DFT results

When MgGeSb2 (I-42d) is calculated with evGW0, the calculated band gap is 1.17 eV.
We ran hybrid DFT (HSE06) on GdLi3S3 (P-31m) and found that its calculated band gap is 3.74 eV.